[r²SCAN] Mo substituting for Al at the coincidence interface of RuAl(110) with Ta-terminated WC-type TaN(0001), one solute atom per 1.51 nm², matched at 6:10 surface cells, rotated by 24.7°, TaN strained by 1.6% and -0.5% (remark: not checked against measurements; an idealized interface, with no sites tried inside the TaN): min E_seg vs. substitutional solute in bulk RuAl (E_seg < 0: segregation favored) = 0.09 eV